Relaxed structures from a DFT study of N on O's site near the interface of amorphous HfO2 on amorphous SiO2

They can include metastable forms and reference structures, such as a clean host or a free molecule. Learned potentials proposed many of the starting structures, and made any amorphous part.

A periodic cell (Hf40NO149Si35, charge +2, net moment 1 μB), relaxed in r2SCAN:
225
Lattice="11 0 0 0 11 0 0 0 24.3671" pbc="T T T"
Si 7.947 2.385 0.145
O 6.986 3.698 0.066
Hf 8.011 7.374 0.075
Hf 3.249 10.779 0.193
O 0.695 8.709 0.435
O 1.138 3.272 0.532
O 6.998 1.273 0.932
Hf 4.312 7.632 0.85
O 9.279 2.818 1.012
Hf 10.585 4.663 1.096
O 1.563 0.271 1.236
O 6.229 8.042 1.192
Hf 10.762 10.342 1.229
O 9.022 8.731 1.349
O 8.703 5.862 1.424
Hf 7.246 10.097 1.454
O 3.951 0.896 1.829
O 9.028 0.163 1.945
O 3.33 9.258 1.891
Hf 2.204 2.12 2.005
O 0.662 5.906 2.242
O 4.209 3.4 2.462
O 3.47 6.729 2.461
Hf 5.66 1.97 2.617
O 0.198 1.573 2.912
O 7.371 3.052 2.942
O 0.221 9.152 2.911
O 5.799 10.783 2.893
Hf 9.243 1.929 3.024
Hf 7.89 5.021 3.135
O 9.818 4.17 3.171
Hf 1.683 7.696 3.179
O 7.555 9.165 3.28
O 1.636 3.552 3.373
Hf 9.36 8.312 3.351
Hf 3.707 10.471 3.476
Hf 4.012 5.089 3.613
O 5.975 5.546 3.611
O 2.553 1.037 3.873
O 8.172 0.639 4.319
Hf 0.417 5.032 4.257
O 8.374 6.695 4.271
O 10.964 7.149 4.356
O 2.729 8.794 4.514
O 5.408 1.675 4.578
O 2.219 6.003 4.588
Hf 6.664 10.146 4.785
Hf 1.125 2.038 4.894
O 9.997 2.371 5.12
O 4.67 10.208 5.218
O 3.938 3.903 5.306
O 9.33 9.139 5.256
O 7.609 4.46 5.397
O 6.162 8.23 5.443
O 0.295 0.22 5.583
O 4.477 6.347 5.564
Hf 6.554 6.271 5.67
O 1.292 3.875 5.811
O 10.196 5.319 5.928
Hf 9.236 0.386 5.994
Hf 9.883 7.347 6.136
Hf 4.16 8.397 6.149
Hf 4.508 2.183 6.252
Hf 9.054 3.677 6.45
O 2.473 1.569 6.529
Hf 2.794 5.177 6.529
O 7.33 10.679 6.651
O 8.122 6.893 6.992
O 8.483 1.859 7.147
O 0.483 8.139 7.102
Hf 0.879 10.172 7.119
O 2.77 9.629 7.432
O 6.027 2.828 7.503
O 4.881 0.583 7.554
O 3.298 6.956 7.592
O 9.863 10.357 7.723
O 3.485 3.684 7.897
O 1.247 5.595 7.943
O 5.987 5.776 7.886
O 5.104 8.782 7.924
Hf 6.84 0.942 8.125
O 0.167 3.031 8.181
O 9.006 4.421 8.333
Hf 1.953 2.196 8.372
O 0.949 0.436 8.675
Hf 1.679 7.513 8.699
Hf 7.872 6.147 8.87
Hf 5.268 4.105 9.039
Hf 4.093 10.342 8.97
Hf 10.886 4.698 9.17
O 9.873 6.641 9.229
Hf 4.879 7.335 9.361
O 3.329 1.289 9.543
O 8.381 1.163 9.646
O 6.15 10.519 9.564
O 3.185 8.439 9.741
O 0.433 8.983 9.714
Hf 10.159 10.775 9.692
O 6.919 7.634 9.772
O 7.08 4.626 10.004
O 4.261 5.564 10.024
O 5.738 2.494 10.244
O 1.603 3.431 10.379
O 1.113 6.303 10.389
Hf 8.039 2.929 10.594
O 9.094 9.285 10.7
O 9.944 3.715 10.871
Hf 10.41 7.652 10.888
Hf 7.063 9.391 10.964
N 2.785 3.821 11.075
O 10.76 0.923 11.167
O 5.129 8.425 11.279
O 3.989 10.704 11.29
Hf 4.098 1.773 11.4
O 8.876 6.603 11.721
Hf 0.277 2.559 11.969
Hf 2.063 5.667 12.133
Si 4.197 9.389 12.212
O 7.214 10.895 12.204
O 2.277 1.817 12.441
O 7.831 2.441 12.438
O 0.545 7.118 12.632
O 5.357 1.657 12.909
O 7.202 8.158 12.928
O 2.809 8.85 12.865
Si 6.918 1.232 13.065
O 0.922 4.407 13.239
Si 8.307 6.958 13.17
O 3.446 6.175 13.37
O 5.155 9.7 13.505
O 0.266 1.997 13.885
Si 1.781 1.44 13.977
O 7.682 5.736 14.002
O 9.464 7.691 14.053
Si 0.034 7.37 14.184
Si 6.224 8.694 14.179
O 1.809 10.874 14.151
Si 2.205 9.351 14.309
O 7.377 0.993 14.595
O 9.594 4.128 14.619
Si 4.393 6.158 14.688
O 5.5 7.346 14.658
O 0.849 8.612 14.735
Si 0.172 4.481 14.768
O 5.027 4.667 14.778
O 2.784 2.156 14.985
O 0.351 6.072 15.056
Si 8.282 4.865 15.248
O 7.214 9.431 15.206
O 3.276 9.156 15.477
Si 7.766 10.901 15.704
O 7.187 3.851 15.866
O 0.75 3.787 16.081
Si 5.58 3.864 16.094
O 3.581 6.37 16.072
O 9.342 10.973 16.095
O 5.02 2.355 16.244
Si 3.487 1.892 16.427
O 8.748 5.885 16.415
O 3.276 0.373 16.867
O 0.468 1.292 16.941
Si 3.502 9.793 16.943
O 7.035 0.204 17.104
Si 1.038 2.781 17.325
O 5.028 9.591 17.328
Si 10.08 0.577 17.419
O 5 4.625 17.415
O 2.644 2.763 17.5
Si 4.32 6.102 17.502
O 5.592 7.069 17.694
Si 9.006 5.787 18.012
O 2.58 9.028 18.008
Si 6.271 10.216 18.106
O 9.241 1.728 18.21
O 8.967 4.248 18.437
O 10.364 6.558 18.413
O 10.299 10.422 18.53
O 3.247 6.469 18.648
O 7.145 8.94 18.589
O 0.343 3.231 18.711
O 7.854 6.454 18.877
Si 6.617 7.437 18.88
Si 9.766 3.013 19.053
Si 2.682 7.913 19.18
O 5.879 0.083 19.401
Si 10.712 7.236 19.845
O 1.231 7.718 19.773
Si 9.817 10.146 20.061
O 9.825 8.542 20.23
O 5.944 7.222 20.325
O 3.663 8.477 20.354
O 8.342 10.723 20.39
Si 6.9 0.416 20.604
O 9.523 2.864 20.648
O 7.062 2.009 20.728
O 10.498 6.135 21.025
O 10.839 10.902 21.08
Si 4.682 7.584 21.25
Si 8.192 2.802 21.569
O 3.851 6.287 21.728
O 7.651 4.275 21.939
O 6.194 10.872 21.947
Si 0.366 0.345 22.535
O 0.93 1.883 22.528
O 1.012 7.506 22.539
O 5.318 8.421 22.5
Si 10.643 6.575 22.584
O 5.101 4.217 22.707
O 2.502 4.134 22.76
Si 3.786 5.146 22.889
O 1.672 10.304 22.874
O 8.408 2.016 22.992
Si 6.604 4.62 23.133
O 9.382 7.432 23.066
Si 6.078 9.74 23.055
Si 1.888 2.811 23.465
O 6.733 6.151 23.549
Si 1.539 8.698 23.454
O 10.76 5.348 23.645
O 10.377 0.05 23.751
O 3.117 8.668 23.844
O 7.49 9.398 23.774
O 3.02 1.812 24.081
O 3.849 5.94 24.292
O 5.233 10.309 24.337

A periodic cell (Hf40NO149Si35, charge +1), relaxed in r2SCAN:
225
Lattice="11 0 0 0 11 0 0 0 24.3671" pbc="T T T"
O 3.871 5.881 -0.001
O 7.017 3.619 0.121
Hf 8.002 7.344 0.098
Si 8.007 2.316 0.177
Hf 3.199 10.732 0.311
O 0.708 8.596 0.441
O 1.098 3.247 0.548
O 7.066 1.171 0.946
Hf 4.297 7.596 0.919
O 9.322 2.762 1.055
Hf 10.585 4.682 1.091
Hf 10.753 10.205 1.19
O 1.458 0.265 1.32
O 8.692 5.755 1.333
O 6.216 8.049 1.254
O 9.004 8.664 1.428
Hf 7.281 10.035 1.531
O 3.917 0.824 1.915
O 9.145 0.135 2.034
O 3.295 9.243 1.98
Hf 2.234 2.171 2.071
O 0.546 6.007 2.263
O 4.324 3.275 2.357
O 3.42 6.724 2.498
Hf 5.71 1.866 2.644
O 5.786 10.715 2.928
O 7.431 2.92 2.963
Hf 7.839 4.922 3.035
O 0.225 9.131 2.97
O 0.35 1.859 3.104
Hf 9.31 1.897 3.102
O 1.99 3.943 3.076
O 9.822 4.153 3.187
Hf 1.694 7.704 3.293
O 7.595 9.195 3.384
Hf 3.838 4.92 3.456
O 5.919 5.463 3.467
Hf 9.383 8.299 3.491
Hf 3.682 10.472 3.59
O 2.568 1.091 3.972
O 8.27 6.648 4.111
Hf 0.416 5.042 4.224
O 8.223 0.58 4.398
O 10.922 7.126 4.487
O 5.434 1.614 4.62
O 2.205 6.057 4.627
O 2.757 8.792 4.632
Hf 6.65 10.2 4.864
Hf 1.087 1.883 5.117
O 9.98 2.241 5.175
O 4.015 3.933 5.246
O 7.573 4.42 5.295
O 4.643 10.225 5.339
Hf 6.556 6.275 5.409
O 9.3 9.024 5.432
O 6.148 8.274 5.499
O 1.373 3.823 5.582
O 4.522 6.391 5.642
O 0.347 0.113 5.884
O 10.173 5.25 5.923
Hf 9.254 0.285 6.122
Hf 4.51 2.239 6.287
Hf 4.212 8.384 6.264
Hf 9.008 3.629 6.41
Hf 9.873 7.243 6.359
Hf 2.852 5.194 6.476
O 2.545 1.59 6.637
O 7.316 10.671 6.729
O 7.95 6.717 6.927
O 0.548 8.114 7.082
O 8.484 1.823 7.176
O 6.024 2.87 7.538
Hf 0.824 10.08 7.53
O 4.937 0.615 7.596
O 3.296 6.932 7.652
O 0.098 3.007 7.764
O 1.217 5.519 7.777
O 3.502 3.755 7.852
O 2.738 9.616 7.94
O 9.813 10.375 7.938
Hf 6.896 1.03 8.195
O 5.763 5.773 8.238
O 5.004 8.737 8.158
O 8.878 4.366 8.265
Hf 1.883 2.268 8.482
Hf 1.609 7.287 8.713
Hf 7.787 6.083 8.891
O 9.795 6.734 8.871
O 0.886 0.559 8.957
Hf 10.798 4.567 8.992
Hf 4.238 10.539 9.07
Hf 5.192 3.964 9.187
O 3.439 1.49 9.55
Hf 4.858 7.213 9.46
O 6.281 10.538 9.543
O 0.498 8.908 9.624
O 8.464 1.187 9.691
O 6.88 7.596 9.863
Hf 10.097 10.943 9.927
O 7.087 4.548 10.044
O 1.279 3.411 10.083
O 5.938 2.296 10.189
O 0.753 6.054 10.235
O 2.953 7.232 10.263
Hf 7.996 2.901 10.708
O 4.697 5.358 10.732
O 9.116 9.307 10.733
O 9.826 3.785 10.774
Hf 10.384 7.598 10.754
N 3.721 4.207 10.892
Hf 7.09 9.392 10.961
O 4.974 8.635 11.125
O 4.018 10.882 11.279
O 10.634 1.045 11.45
Hf 4.139 2.009 11.458
O 8.808 6.544 11.51
Hf 2.386 5.754 11.682
Hf 0.334 2.84 11.767
Si 4.19 9.571 12.222
O 7.223 10.93 12.187
O 0.675 7.283 12.348
O 2.312 1.948 12.403
O 7.798 2.486 12.568
O 1.038 4.538 12.847
O 7.185 8.129 12.837
O 2.776 9.162 12.863
O 5.358 1.687 12.951
Si 8.331 6.929 12.996
Si 6.912 1.23 13.109
O 3.41 6.331 13.263
O 5.222 9.713 13.477
O 9.559 7.664 13.751
Si 1.755 1.582 13.922
O 0.418 2.513 13.927
O 7.696 5.769 13.897
Si 0.15 7.32 13.905
O 1.373 0.033 14.03
Si 6.267 8.671 14.141
Si 2.029 9.58 14.257
O 9.607 4.129 14.372
Si 0.256 4.319 14.456
O 7.345 0.936 14.633
Si 4.32 6.219 14.578
O 5.494 7.364 14.637
O 0.86 8.56 14.634
O 4.94 4.712 14.682
O 0.389 5.973 14.704
O 2.861 1.986 14.989
Si 8.346 4.848 15.084
O 7.304 9.374 15.157
O 3.105 9.596 15.445
O 7.176 3.903 15.706
Si 7.837 10.843 15.696
O 9.421 0.001 16.043
O 0.706 3.93 15.991
Si 5.575 3.95 15.985
O 3.512 6.456 15.97
O 5.018 2.45 16.257
O 8.867 5.792 16.294
Si 3.49 1.973 16.486
O 0.48 1.416 16.891
Si 3.477 9.964 16.967
O 7.186 0.122 17.137
O 3.282 0.544 17.186
Si 1.002 2.947 17.228
O 5.046 9.753 17.169
O 5.048 4.773 17.296
Si 10.12 0.653 17.372
O 2.614 2.972 17.407
Si 4.217 6.167 17.405
O 5.36 7.25 17.734
Si 8.965 5.788 17.904
O 2.658 9.041 17.994
Si 6.245 10.261 18.096
O 9.248 1.787 18.156
O 10.285 6.579 18.39
O 8.871 4.297 18.485
O 3.098 6.413 18.55
O 10.359 10.509 18.501
O 0.297 3.36 18.632
O 7.719 6.499 18.577
O 6.987 8.968 18.717
Si 6.493 7.44 18.856
Si 9.741 3.072 19.018
Si 2.658 7.882 19.13
O 5.872 0.193 19.36
O 1.186 7.77 19.709
Si 10.669 7.269 19.799
Si 9.835 10.193 20.011
O 9.784 8.585 20.16
O 5.939 7.063 20.328
O 3.666 8.354 20.327
O 8.37 10.803 20.315
Si 6.907 0.437 20.58
O 9.523 2.869 20.622
O 7.054 2.024 20.794
O 10.459 6.182 20.998
O 10.867 10.875 21.076
Si 4.69 7.496 21.253
Si 8.226 2.796 21.593
O 3.857 6.224 21.797
O 6.248 10.802 21.906
O 7.687 4.262 22.01
Si 0.37 0.285 22.547
O 1.013 7.495 22.502
O 5.331 8.386 22.466
O 0.941 1.82 22.569
Si 10.635 6.572 22.567
O 2.526 4.068 22.818
O 5.124 4.156 22.777
O 1.677 10.251 22.92
O 8.473 1.998 23.01
Si 3.806 5.085 22.959
O 9.376 7.42 23.09
Si 6.058 9.717 23.054
Si 6.624 4.565 23.203
Si 1.874 2.76 23.523
Si 1.561 8.636 23.464
O 10.784 5.341 23.619
O 6.715 6.101 23.622
O 10.35 10.949 23.728
O 7.452 9.37 23.828
O 3.122 8.602 23.902
O 2.989 1.773 24.189
O 5.157 10.313 24.277

A periodic cell (Hf40NO149Si35, charge +4, net moment 1 μB), relaxed in r2SCAN:
225
Lattice="11 0 0 0 11 0 0 0 24.3671" pbc="T T T"
Hf 8.021 7.321 0.055
Si 8.022 2.3 0.153
O 7.017 3.598 0.189
Hf 3.215 10.715 0.177
O 0.692 8.602 0.402
O 1.179 3.253 0.537
Hf 4.344 7.593 0.785
O 7.069 1.151 0.902
O 9.359 2.746 1.006
Hf 10.638 4.655 1.055
O 6.257 8.042 1.241
Hf 10.783 10.228 1.185
O 1.555 0.221 1.31
O 8.765 5.72 1.257
O 9.028 8.633 1.396
Hf 7.293 10.004 1.465
O 3.953 0.824 1.813
O 3.321 9.186 1.887
O 9.131 0.12 1.991
Hf 2.258 2.124 1.985
O 4.252 3.297 2.349
O 0.625 5.964 2.279
O 3.489 6.65 2.407
Hf 5.724 1.882 2.467
O 7.452 2.909 2.887
Hf 7.885 4.888 2.898
O 0.268 9.084 2.916
O 5.811 10.699 2.853
O 0.331 1.684 2.989
Hf 9.335 1.882 3.038
Hf 1.746 7.651 3.126
O 9.848 4.149 3.156
O 1.811 3.659 3.345
O 5.956 5.415 3.406
Hf 9.418 8.306 3.442
O 7.67 9.253 3.354
Hf 3.756 10.446 3.445
Hf 3.948 4.952 3.508
O 2.769 1.133 4.006
O 8.297 6.631 3.981
Hf 0.393 5.069 4.266
O 8.314 0.627 4.393
O 5.648 1.588 4.465
O 10.989 7.157 4.506
O 2.863 8.754 4.462
O 2.253 6.011 4.572
Hf 6.718 10.25 4.799
Hf 1.174 2.092 4.883
O 10.032 2.396 5.21
O 3.922 3.765 5.255
O 7.551 4.425 5.274
Hf 6.658 6.305 5.289
O 6.155 8.285 5.299
O 4.676 10.339 5.289
O 9.314 9.014 5.425
O 0.353 0.205 5.465
O 4.59 6.257 5.512
O 1.289 3.908 5.813
O 10.14 5.302 5.909
Hf 4.486 1.961 5.966
Hf 4.207 8.327 6.017
Hf 9.328 0.433 6.099
Hf 9.988 7.35 6.327
Hf 8.967 3.716 6.399
Hf 2.841 5.181 6.469
O 2.382 1.497 6.605
O 7.436 10.637 6.697
O 8.026 6.67 6.925
O 0.483 8.464 7.138
Hf 1.238 10.523 7.084
O 8.474 1.89 7.217
O 5.995 2.764 7.225
O 2.874 9.417 7.289
O 3.395 6.905 7.589
O 4.725 0.749 7.739
O 1.201 5.769 7.827
O 5.196 8.79 7.839
O 3.538 3.821 7.865
O 10.437 10.932 7.889
Hf 6.859 0.895 8.217
O 5.759 5.685 8.304
O 9.146 4.323 8.376
Hf 2.344 2.279 8.54
O 0.599 3.027 8.541
Hf 1.686 7.66 8.591
O 2.159 0.295 8.9
Hf 5.413 3.696 8.868
Hf 7.873 6.032 8.875
Hf 4.024 10.251 8.895
O 9.836 6.717 9.113
Hf 4.991 7.392 9.148
Hf 0.072 4.784 9.274
O 8.56 0.928 9.618
O 6.101 10.427 9.553
O 6.987 7.643 9.673
O 3.238 8.405 9.671
O 6.369 2.175 9.785
O 0.462 9.081 9.784
Hf 10.267 10.828 9.877
O 3.83 2.58 10.027
O 7.108 4.499 10.005
O 1.086 6.539 10.332
Hf 8.277 2.847 10.388
Hf 10.351 7.699 10.816
O 9.103 9.35 10.756
O 0.123 1.206 10.927
O 9.962 3.909 10.883
O 1.508 4.151 10.934
O 3.966 5.623 10.855
Hf 7.066 9.364 10.961
N 4.558 4.652 11.101
O 5.107 8.364 11.191
O 3.866 10.673 11.188
Hf 4.095 1.598 11.714
O 8.8 6.676 11.686
Hf 0.302 2.831 12.011
Si 4.116 9.293 12.093
Hf 1.752 5.743 12.214
O 7.182 10.905 12.15
O 8.151 2.355 12.262
O 2.4 2.136 12.559
O 0.347 7.154 12.653
O 5.615 1.905 12.83
O 2.749 8.743 12.78
O 7.083 8.159 12.887
Si 7.137 1.294 12.97
Si 8.215 6.982 13.146
O 3.232 6.106 13.435
O 5.047 9.725 13.374
O 0.748 4.486 13.453
O 0.229 1.897 13.795
O 2.092 10.948 13.85
Si 1.759 1.5 13.989
O 7.608 5.746 13.971
O 9.307 7.77 14.067
Si 6.096 8.722 14.127
Si 10.88 7.522 14.215
Si 2.172 9.396 14.2
O 7.524 1.044 14.505
O 0.699 8.848 14.547
O 5.325 7.386 14.574
Si 4.238 6.166 14.712
O 9.519 4.223 14.81
O 4.905 4.689 14.802
Si 0.063 4.671 14.97
O 2.636 2.183 15.114
O 7.102 9.5 15.103
O 0.234 6.285 15.166
Si 8.14 4.931 15.295
O 3.117 9.152 15.458
Si 7.756 10.923 15.638
O 7.068 3.864 15.849
Si 5.467 3.873 16.112
O 3.502 6.408 16.133
O 9.315 10.915 16.095
O 0.715 3.936 16.214
O 4.909 2.362 16.274
Si 3.386 1.89 16.528
O 8.499 5.997 16.456
O 3.179 0.352 16.897
O 0.374 1.368 16.911
Si 3.457 9.776 16.923
O 6.975 0.274 16.996
O 5.021 9.618 17.161
Si 10.022 0.59 17.407
Si 0.957 2.828 17.391
O 4.924 4.636 17.442
Si 4.265 6.118 17.549
O 2.557 2.75 17.615
O 5.538 7.088 17.716
Si 8.864 5.811 18.029
Si 6.245 10.243 17.984
O 2.655 9.005 18.068
O 9.136 1.72 18.177
O 8.851 4.249 18.368
O 10.253 6.551 18.375
O 7.152 8.972 18.43
O 10.291 10.453 18.527
O 3.23 6.459 18.734
O 0.221 3.231 18.765
Si 6.584 7.516 18.862
Si 9.63 3.015 19.024
O 7.766 6.466 18.977
Si 2.641 7.897 19.249
O 5.843 0.06 19.312
O 1.139 7.731 19.697
Si 10.633 7.229 19.797
Si 9.772 10.138 20.037
O 9.748 8.532 20.199
O 5.919 7.483 20.323
O 8.3 10.73 20.349
O 3.514 8.413 20.533
Si 6.825 0.342 20.564
O 9.361 2.864 20.612
O 6.92 1.93 20.818
O 10.462 6.111 20.975
O 10.791 10.862 21.086
Si 4.655 7.549 21.301
Si 8.08 2.751 21.581
O 3.988 6.128 21.678
O 6.118 10.662 21.848
O 7.555 4.213 22.028
Si 0.325 0.304 22.529
O 0.887 1.841 22.544
Si 10.653 6.524 22.53
O 1.006 7.479 22.466
O 2.487 4.067 22.719
O 5.289 8.263 22.651
O 5.059 4.079 22.909
Si 3.775 5.067 22.891
O 1.638 10.27 22.886
O 8.411 1.965 22.988
O 9.376 7.346 23.049
Si 6.055 9.648 23.061
Si 6.56 4.527 23.269
Si 1.877 2.761 23.446
Si 1.529 8.644 23.41
O 10.843 5.313 23.604
O 6.663 6.057 23.71
O 3.095 8.641 23.83
O 7.489 9.345 23.773
O 10.349 10.993 23.757
O 2.99 1.752 24.09
O 3.748 5.934 24.251
O 5.202 10.266 24.315

A periodic cell (Hf40NO149Si35, charge +2, net moment 1 μB), relaxed in r2SCAN:
225
Lattice="11 0 0 0 11 0 0 0 24.3671" pbc="T T T"
Si 7.956 2.392 0.147
O 6.978 3.693 0.065
Hf 8.004 7.375 0.095
Hf 3.243 10.776 0.213
O 0.711 8.701 0.469
O 1.134 3.288 0.557
O 7.01 1.274 0.934
Hf 4.306 7.628 0.875
O 9.277 2.831 1.03
Hf 10.581 4.675 1.122
O 6.221 8.045 1.209
O 1.56 0.273 1.275
Hf 10.763 10.332 1.252
O 9.024 8.736 1.37
O 8.693 5.874 1.463
Hf 7.255 10.1 1.465
O 3.958 0.898 1.843
O 3.342 9.27 1.907
O 9.038 0.171 1.97
Hf 2.211 2.133 2.02
O 0.654 5.925 2.273
O 4.214 3.4 2.467
O 3.462 6.73 2.487
Hf 5.67 1.971 2.608
O 0.209 1.615 2.94
O 0.213 9.149 2.946
O 5.816 10.79 2.904
Hf 9.246 1.939 3.05
O 7.376 3.052 2.959
O 9.819 4.18 3.198
Hf 7.885 5.02 3.169
Hf 1.671 7.692 3.209
O 7.551 9.158 3.291
O 1.665 3.583 3.39
Hf 9.353 8.303 3.382
Hf 3.726 10.486 3.485
Hf 3.994 5.077 3.629
O 5.965 5.529 3.642
O 2.571 1.053 3.901
O 8.181 0.642 4.338
Hf 0.409 5.043 4.294
O 8.355 6.69 4.319
O 10.947 7.149 4.396
O 2.743 8.801 4.533
O 5.409 1.675 4.571
O 2.213 6.02 4.618
Hf 6.694 10.141 4.812
Hf 1.121 2.057 4.901
O 9.991 2.389 5.161
O 4.693 10.207 5.229
O 3.933 3.902 5.33
O 9.29 9.126 5.287
O 7.607 4.452 5.436
O 0.287 0.233 5.544
O 6.175 8.221 5.474
O 4.474 6.352 5.59
Hf 6.557 6.257 5.702
O 1.293 3.884 5.829
Hf 9.231 0.416 6.03
O 10.192 5.325 5.969
Hf 4.168 8.401 6.138
Hf 4.506 2.169 6.232
Hf 9.857 7.345 6.189
Hf 9.059 3.696 6.514
O 2.472 1.585 6.553
Hf 2.795 5.19 6.56
O 7.335 10.695 6.681
O 8.104 6.825 7.061
O 0.487 8.168 7.079
Hf 0.911 10.192 7.066
O 8.464 1.876 7.185
O 2.792 9.576 7.419
O 6.005 2.855 7.488
O 4.88 0.595 7.567
O 3.388 6.918 7.68
O 9.928 10.395 7.716
O 3.472 3.727 7.943
O 1.253 5.652 7.922
O 5.145 8.803 7.933
O 5.938 5.769 8.006
Hf 6.838 0.959 8.19
O 0.193 3.065 8.202
Hf 1.962 2.224 8.391
O 8.978 4.364 8.423
O 1.052 0.423 8.63
Hf 1.71 7.585 8.676
Hf 7.901 6.09 8.97
Hf 4.093 10.37 8.989
Hf 5.288 3.975 9.061
Hf 10.961 4.72 9.244
O 9.9 6.639 9.23
Hf 4.932 7.37 9.268
O 3.38 1.387 9.568
O 6.152 10.499 9.566
O 8.457 1.1 9.65
O 6.944 7.656 9.726
O 3.243 8.488 9.722
O 0.472 9.016 9.699
Hf 10.229 10.812 9.693
O 5.941 2.279 10.089
O 6.998 4.598 10.093
O 4.197 5.515 10.191
O 1.187 6.446 10.341
Hf 8.062 2.889 10.582
O 1.379 3.868 10.598
O 9.157 9.318 10.704
O 9.84 3.784 10.918
N 3.881 4.408 10.946
Hf 10.464 7.675 10.881
Hf 7.124 9.385 10.949
O 10.957 1.047 11.015
O 5.179 8.427 11.228
O 4.025 10.73 11.282
Hf 4.226 1.776 11.399
O 8.858 6.622 11.635
Hf 0.271 2.698 11.934
Hf 2.047 5.461 11.971
Si 4.24 9.373 12.166
O 7.276 10.872 12.196
O 2.462 2.11 12.384
O 7.935 2.396 12.439
O 0.58 7.039 12.579
O 2.875 8.781 12.797
O 5.468 1.664 12.896
O 7.219 8.156 12.895
Si 7.018 1.201 13.071
Si 8.336 6.962 13.11
O 0.911 4.407 13.297
O 3.35 6.083 13.303
O 5.184 9.702 13.466
O 0.365 1.906 13.777
Si 1.917 1.518 13.853
O 9.512 7.709 13.948
O 2.132 10.945 13.892
O 7.719 5.752 13.966
Si 0.09 7.408 14.104
Si 6.214 8.653 14.141
Si 2.27 9.392 14.194
O 5.441 7.304 14.531
O 0.837 8.751 14.537
O 7.436 0.936 14.602
Si 4.329 6.107 14.589
O 9.63 4.175 14.657
O 5.008 4.635 14.72
Si 0.199 4.573 14.811
O 2.803 2.219 14.975
O 0.377 6.169 15.078
Si 8.289 4.894 15.237
O 7.19 9.367 15.205
O 3.237 9.144 15.446
Si 7.765 10.829 15.717
O 7.184 3.871 15.821
Si 5.573 3.862 16.046
O 3.567 6.357 16.002
O 0.77 3.836 16.102
O 9.333 10.895 16.139
O 5.032 2.347 16.237
Si 3.49 1.899 16.408
O 8.716 5.922 16.414
O 3.258 0.37 16.801
O 0.441 1.308 16.909
Si 3.458 9.789 16.911
O 6.997 0.159 17.088
Si 1.036 2.783 17.312
Si 10.08 0.567 17.424
O 4.984 4.628 17.36
Si 4.313 6.109 17.429
O 4.967 9.577 17.363
O 2.64 2.74 17.502
O 5.602 7.057 17.631
Si 8.985 5.789 18.007
O 2.518 9.04 17.978
Si 6.231 10.197 18.113
O 9.224 1.713 18.207
O 8.962 4.239 18.399
O 10.342 6.552 18.424
O 3.248 6.492 18.58
O 7.103 8.924 18.604
O 10.344 10.44 18.557
O 0.335 3.216 18.703
O 7.833 6.439 18.886
Si 6.586 7.411 18.858
Si 9.755 3.008 19.034
Si 2.664 7.916 19.139
O 5.876 0.087 19.406
O 1.233 7.68 19.769
Si 10.706 7.228 19.851
Si 9.831 10.15 20.072
O 9.837 8.546 20.237
O 5.887 7.171 20.288
O 3.644 8.48 20.318
O 8.351 10.725 20.379
Si 6.909 0.418 20.599
O 9.517 2.881 20.634
O 7.067 2.011 20.732
O 10.487 6.139 21.044
O 10.838 10.899 21.113
Si 4.653 7.588 21.226
Si 8.195 2.812 21.566
O 3.814 6.309 21.746
O 7.646 4.281 21.942
O 6.221 10.883 21.955
O 5.317 8.437 22.456
Si 0.363 0.346 22.564
O 0.923 1.886 22.56
Si 10.632 6.584 22.599
O 1.001 7.517 22.554
O 5.094 4.238 22.704
O 2.495 4.139 22.781
Si 3.775 5.16 22.898
O 1.673 10.307 22.91
O 8.428 2.033 22.995
Si 6.073 9.742 23.049
Si 6.598 4.625 23.136
O 9.374 7.443 23.085
Si 1.881 2.82 23.49
Si 1.541 8.695 23.477
O 6.735 6.152 23.565
O 10.75 5.365 23.673
O 10.374 0.044 23.78
O 7.476 9.39 23.79
O 3.121 8.662 23.86
O 3.007 1.822 24.119
O 3.848 5.941 24.31
O 5.222 10.315 24.326
